Calculated properties

Q: What does DFT-PBEsol give for the (100) surface plane of tetragonal Au₂PSr in I-4m2 (8.7 Å film)?
A: The mean distance to the nearest neighbour is 2.541 Å, the distance between the film's outermost nuclei is 6.594 Å and the shortest distance between two atoms is 2.366 Å.

Task: estimate the DFT-HSE06 result for the (010) surface plane of monoclinic Ge₂SeTe in Cm (10.1 Å film).
Answer: mean distance to the nearest neighbour 2.575 Å, distance between the film's outermost nuclei 8.232 Å and shortest distance between two atoms 2.383 Å

Q: What does DFT-PBEsol give for a (010)-oriented slab of SiY₃ (about 14 Å thick, with Lu for the outermost Y)?
A: The mean distance to the nearest neighbour is 2.878 Å, the height between the outermost atoms is 12.15 Å and the distance from a replaced site to the nearest atom of the rest of the film is 2.800 Å.

Q: What does r2SCAN+D3(BJ) give for a nanosheet of monoclinic PdSe₃Sn in P2₁/m (2 layers)?
A: The mean distance to the nearest neighbour is 2.579 Å, the height between the outermost atoms is 15.52 Å and the mean spacing of the layers is 9.171 Å.